DFT results

HLE16 run on Ge4SSe3 (Cmc21) finished: computed lowest direct band-gap energy E_dir = 1.541 eV
DFT-HSE06 run on Cd2Mg6KRbP6 (No. 42) finished: average distance from Rb to its 20 nearest neighbors = 4.028 Å
r2SCAN+rVV10 run on BiCsSSe (No. 160) (remark: doubtful) finished: direction-averaged hole mass m_h (harmonic mean) = 0.758 m₀
DFT-r2SCAN run on L12 SnPd3 (No. 221), Mo-for-Sn substitution, 1 in 8 finished: lattice constant a = 3.991 Å, average distance from the dopant site to its 12 nearest neighbors = 2.784 Å, ΔV_atom/V_atom = -0.814 %
HISS run on PtIr6Fe (No. 123), neutral Pt-site vacancy, 32-atom cell (remark: doubtful: the cells may be in different spin or electronic states, so their differences needn't come from the stated change) finished: DOS spin polarization near E_F = -2.62 %, total spin moment m_s of the cell = 18.04 μB
DFT-HSE06 run on Ga3NPAs(010) slab (No. 44), 3.7 Å film finished: surface energy per unit area = 0.49 J m⁻²
TM run on β-Y2Si2O7 (C2/m), B substituting for Si, 1 in 6 finished: total spin moment m_s of the cell = 1 μB, largest atomic spin magnetic moment = 0.577 μB
DFT-HSE06 run on In4Ga2P3As3 (P-4m2), neutral In-on-Ga antisite, 24-atom cell finished: computed max. energy gap near E_F = 1.116 eV, computed energy gap between occupied and unoccupied states = 1.116 eV
DFT-r2SCAN run on Ge4Sn5SiC6 (No. 8) finished: ΔH_f = 0.60 eV per atom
DFT-PBEsol run on NbTiC(11-20) slab (No. 160), 4.6 Å film (remark: doubtful: the k-mesh, or the interpolation on it, may be too coarse) finished: mean density of states in a window of roughly ±0.2 eV centred on E_F = 1.154 states/eV per atom
DFT-PBEsol run on ZnNi7 (No. 225), neutral O interstitial defect, 32-atom cell, Ni-rich finished: defect formation enthalpy ΔH_f = 0.19 eV
DFT-HSE06 run on Sr6Pt2Pd, (10-10) film, about 13 Å thick (on the ordered crystal's own axes), with Au for the outermost Pt finished: WF = 2.66 eV